First-principles data

Crystal, Space group, Case, experiment, Theory, Result
Ti5Sn, Cmmm, -, -, r2SCAN, density 5.52 g/cm³; energy above competing phases 19 meV/atom; cohesive energy 4.66 eV/atom; states at Fermi level 0.60 per eV per atom
orthorhombic NaClO4, Cmcm, -, "density = 2.53 g/cm³ (anhydrous), cohesive energy = 2.818 eV per atom", r2SCAN, density 2.57 g/cm³; energy above competing phases 66 meV/atom; cohesive energy 2.94 eV/atom
Sr2YCu2GaO7, "Ima2, #46", -, "density = 5.678 g/cm³ (single crystal, 153 K, X-ray density, single-crystal X-ray diffraction)", r2SCAN, density 5.67 g/cm³; energy above competing phases -1 meV/atom; cohesive energy 5.31 eV/atom
forsterite (Mg2SiO4), "Pnma, #62", -, "density = 3.21 g/cm³ (forsterite, given as specific gravity)", r2SCAN+rVV10, density 3.26 g/cm³; energy above competing phases -24 meV/atom; cohesive energy 5.96 eV/atom
Ca2Ga7Ge, "P-4m2, #115", -, -, r2SCAN, density 5.27 g/cm³; energy above competing phases 47 meV/atom; cohesive energy 3.16 eV/atom; states at Fermi level 0.21 per eV per atom
BiTe, "P-3m1, #164", -, "density = 8.16 g/cm³ (tsumoite, hexagonal)", optB86b-vdW, density 8.05 g/cm³; energy above competing phases 4 meV/atom; states at Fermi level 0.03 per eV per atom
γ′-Fe4N, "Pm-3m, #221", -, "density = 7.21 g/cm³ (roaldite, γ')", r2SCAN, density 7.24 g/cm³; energy above competing phases 21 meV/atom; cohesive energy 4.75 eV/atom; states at Fermi level 0.48 per eV per atom
BaGa2Te4, "P4/nbm, #125", -, -, r2SCAN+rVV10, density 5.38 g/cm³; energy above competing phases -48 meV/atom; cohesive energy 3.55 eV/atom
CaGeTe2, P4/mmm, no spin, -, r2SCAN+rVV10, density 5.20 g/cm³; cohesive energy 3.74 eV/atom
Mn3Pt7, C2/m, -, -, r2SCAN, density 17.00 g/cm³; energy above competing phases 21 meV/atom; cohesive energy 5.49 eV/atom; states at Fermi level 0.66 per eV per atom
TmTe5, "Cmcm, #63", -, -, rev-vdW-DF2, density 6.43 g/cm³; energy above competing phases 89 meV/atom; states at Fermi level 0.31 per eV per atom
Sc3MgC4, "Immm, #71", -, -, r2SCAN, density 3.04 g/cm³; energy above competing phases 473 meV/atom; cohesive energy 5.54 eV/atom; states at Fermi level 0.34 per eV per atom
CrB2, "R-3m, #166", -, "CrB2 (C32, P6/mmm): density = 5 g/cm³", r2SCAN, density 5.26 g/cm³; energy above competing phases 13 meV/atom; cohesive energy 5.63 eV/atom; states at Fermi level 0.33 per eV per atom
perovskite BaUS3, -, -, "density = 5.6 g/cm³ (GdFeO3 type, X-ray density, X-ray powder diffraction)", r2SCAN, density 5.50 g/cm³; energy above competing phases -4 meV/atom; cohesive energy 5.41 eV/atom
Co3Si, "P6_3/mmc, #194", -, -, PBEsol, density 8.42 g/cm³; energy above competing phases 53 meV/atom; states at Fermi level 1.16 per eV per atom
Ge3Te4, "R-3m, #166", -, -, r2SCAN+rVV10, density 6.34 g/cm³; energy above competing phases 29 meV/atom; cohesive energy 3.20 eV/atom; states at Fermi level 0.61 per eV per atom
CsCrF4, P-62m, -, -, r2SCAN+U, density 4.18 g/cm³; energy above competing phases -23 meV/atom
DyNiAl, P-62m, -, -, r2SCAN, density 7.72 g/cm³; energy above competing phases 7 meV/atom; states at Fermi level 0.78 per eV per atom
TbFeO3, "Pnma, #62", -, "density = 7.657 g/cm³ (single crystal, X-ray density, X-ray diffraction)", r2SCAN+U, density 7.69 g/cm³; energy above competing phases -19 meV/atom
Sr3Si2As4, "C2/c, #15", -, -, r2SCAN+rVV10, density 4.27 g/cm³; energy above competing phases -55 meV/atom; cohesive energy 4.09 eV/atom
Ti4GaN2, "Cmcm, #63", -, -, r2SCAN, density 5.56 g/cm³; energy above competing phases 31 meV/atom; cohesive energy 5.83 eV/atom; states at Fermi level 0.43 per eV per atom
Ba2NiH5, "I4mm, #107", -, -, r2SCAN, density 4.59 g/cm³; energy above competing phases 1 meV/atom; cohesive energy 3.08 eV/atom
RbLi2Sb, Pmmn, -, -, r2SCAN+rVV10, density 3.16 g/cm³; energy above competing phases -21 meV/atom; cohesive energy 2.40 eV/atom
Mg4Pt2Ag, "R-3m, #166", -, -, r2SCAN, density 7.85 g/cm³; energy above competing phases 6 meV/atom; cohesive energy 3.65 eV/atom; states at Fermi level 0.35 per eV per atom